| Compound | Space group | Case | Theory | Remark | Work function [eV] |
|---|---|---|---|---|---|
| Mo1 P4 Ta1 W2(11-20) surface | P-6m2 | 8.1 Å film | HISS | - | 4.58 |
| N6 Ta1 Ti5(010) surface | C2/m | 4.5 Å film | r2SCAN+D3(BJ)-ATM+SOC | - | 3.12 |
| Ge2 Rh1 Y1 Zn1(100) surface | I-4m2 | 6.0 Å film | hybrid DFT (HSE06) | - | 4.26 |
| Pt2ZnSi2 | C2/m | (110) surface, 16.5 Å film | optB88-vdW | - | 4.96 |
| Al3 Ti2 Zn1(10-10) surface | P63/mmc | 4.4 Å film | hybrid DFT (HSE06) | doubtful | 4.23 |
| tantalum diarsenide(110) surface | I4/mmm | 9.6 Å film | optB88-vdW | - | 4.47 |
| Al3 Cr1(0001) surface | P63/mmc | 9.1 Å film | DFT-PBEsol | - | 4.43 |
| Au1 Ca2 Pd1(010) surface | P21/m | 4.5 Å film | MS0 | - | 3.12 |